Simulation summary

At the harmonic transition-state theory on optB88-vdW//rev-vdW-DF2 level, the reaction Nb(cyclo[CCHCHCHCH])(Cp)* → Nb(Cp)* + cyclo[CCHCHCHCH]* on Si-terminated NbSi2(10-12) (remark: the same calculation in rev-vdW-DF2 missed its lab check on barriers; the surface itself rearranges; the barrier may be far too high, as the path may not begin at the reactant's lowest pose) shows a log10(k_rev/s⁻¹) at 300 °C, per site at unit coverages of 1.4. According to harmonic transition-state theory on RPBE//rev-vdW-DF2, *Ti(N(CH3)2)2Cl2 + *Al(C2H5)2 → *Ti(N(CH3)2)2Cl + *Al(C2H5)2Cl on γ-TiAl(110) (Al-terminated) (remark: a reactant or product has no intact minimum) has a log10(k_rev/s⁻¹) at 300 °C, per site at unit coverages of 5.7. At the harmonic transition-state theory on RPBE//rev-vdW-DF2 level, the reaction Ru(dmbd)(CO)3* + O* → Ru(CH3C(CH)C(CH2)CH3)(CO)3* + OH* on Ru(0001) (dmbd: 2,3-dimethylbutadiene) shows a log10(k_rev/s⁻¹) at 300 °C, per site at unit coverages of 0.3. According to harmonic transition-state theory on r2SCAN+rVV10//rev-vdW-DF2, AlCl3* + CuI* -> AlCl3I* + Cu* on Al-terminated θ-CuAl2 (001) (remark: the same calculation in rev-vdW-DF2 missed its lab check on barriers; the surface itself rearranges) has a log10(k_rev/s⁻¹) at 300 °C, per site at unit coverages of 8.6.